{"formula": "thermal Ru ALD (precursor: Ru(DMPD)2, reactant gas: N2H4, substrate: Ru(10-11))", "case": "doses: 10 Pa for 2 s then 100 Pa for 10 s, with 5 s purges, dmpd: 2,4-dimethylpentadienyl", "xc": "a mean-field microkinetic model on optB88-vdW//rev-vdW-DF2 (worse than guessing on published processes)", "remark": "this model missed its lab check; the model has no sink for the precursor's carbon, so any that stays limits growth; no growth of Ru, with solid C favoured; that may be false, as this functional puts deposition too far uphill", "net Ru growth per cycle (100 °C) [atoms/nm²]": 0.00, "net Ru growth per cycle (200 °C) [atoms/nm²]": 0.00}